First-principles data

| formula | space group | system | theory | remark | result |
|---|---|---|---|---|---|
| gas-phase dissociative ionization e⁻ + Co(MeCp)(C4H6) → Co(C4H6)⁺ + MeCp + 2 e⁻ | - | ligand: butadiene | r2SCAN-D4//ωB97X-D3(BJ) | not checked against measurements | thermodynamic energy threshold E_thr at 0 K 10.76 eV |
| short-circuited capacitor of tetragonal P4mm BaTiO3(001) with O-terminated RuO2(110) electrodes | - | 11 cation planes thick, ending in TiO2, rutile RuO2 strained to fit the film, abrupt single-domain model, polarity named as it started, planes counted from the interface that the polarization points away from | r2SCAN+rVV10 | not checked against measurements; the film didn't stay uniform, so its phase and any polarization are only the starting ones | out-of-plane polar shift between the cation and anion sublattices at cation layer 7 0.08 Å; out-of-plane polar shift between the cation and anion sublattices at cation layer 8 0.06 Å; out-of-plane polar shift between the cation and anion sublattices at cation layer 9 0.08 Å; out-of-plane polar shift between the cation and anion sublattices at cation layer 10 0.05 Å; out-of-plane polar shift between the cation and anion sublattices at cation layer 11 0.02 Å |
| cleavage of hydrogen from surface-bound SiH2F2, with SiHF2 and H both staying adsorbed, on Mo5Si3(110) terminated by silicon | - | - | rev-vdW-DF2 | this method missed its lab check; the barrier may be too low, as DFT didn't follow the whole path; it probably has a faster way to split | reaction barrier measured from the adsorbed reactant 0.03 eV; TS energy vs. gas-phase reactant -1.17 eV |
| unsupported w-ZnO(0001) film (P6_3mc, 7 cation layers) | - | 2×2 cell, with 2 × (OH⁻ added on the positive face and H⁺ added on the negative face), doped with 1 Ga for Zn and 1 N for O per 36 Å² cell, dopants in the middle layers | r2SCAN+rVV10 | not checked against measurements | dopant-induced mean bond-vector change of cation layer 1 (layers counted from the polarization's positive face) 0.01 Å; dopant-induced mean bond-vector change of cation layer 2 (layers counted from the polarization's positive face) 0.01 Å; dopant-induced mean bond-vector change of cation layer 3 (layers counted from the polarization's positive face) 0.04 Å; dopant-induced mean bond-vector change of cation layer 4 (layers counted from the polarization's positive face) 0.09 Å; dopant-induced mean bond-vector change of cation layer 5 (layers counted from the polarization's positive face) 0.05 Å; dopant-induced mean bond-vector change of cation layer 6 (layers counted from the polarization's positive face) 0.01 Å |
| Si2N2O glass | - | reaction Si-O + CH3OH → Si-OCH3 + H-O of one molecule with one Si-O bond, lowest found in a search over such bonds | r2SCAN+rVV10 | this method missed its lab check on reaction energies; a learned potential made the glass; the attacked bond doesn't fully break | reaction energy ΔE referenced to the isolated molecule and the bare glass, negative if favorable -0.69 eV |
| monoclinic HfO2 | P2_1/c | O vacancy adjacent to S at the O position, in its lowest form at each charge | DD-r2SCAN | its two charges lie on unlike sites or axes; not checked against measurements | double donor level (+2/+1) above Ev 4.71 eV; pressure coefficient of the energy separation from the VBM up to the (+2/+1) level -41 meV/GPa; d[EC − ε(+2/+1)]/dP 49 meV/GPa |
| Ni(PF3)4* → Ni(PF3)3* + PF3* on Al-terminated Ni2Al3(10-11) | - | - | RPBE//rev-vdW-DF2 | only an estimate, as no saddle converged; the reactant is unbound in this method, so this means little | reaction barrier measured from the adsorbed reactant 1.47 eV |
| otherwise Cl-passivated Si(001)-(2 × 1) surface | - | reaction F* + H* → HF(g) (recombinative desorption) at the two atoms of one dimer (Si-F and Si-H), 2.36 nm² cell | HSE06-D3(BJ)//r2SCAN+rVV10 | not checked against measurements | energy of reaction including desorption of the gaseous product 3.03 eV; ΔE_rxn to the adsorbed products, prior to product desorption 2.61 eV; gaseous product desorption energy 0.42 eV |